Computed values

anatase TiO₂/GeO₂ (100) superlattice, period of 2 + 2 cation planes, relaxed to zero stress | r²SCAN+rVV10 (remark: not checked against measurements) | energy relative to 0.5 anatase TiO2 + 0.5 rutile GeO2: 186.5 meV per formula unit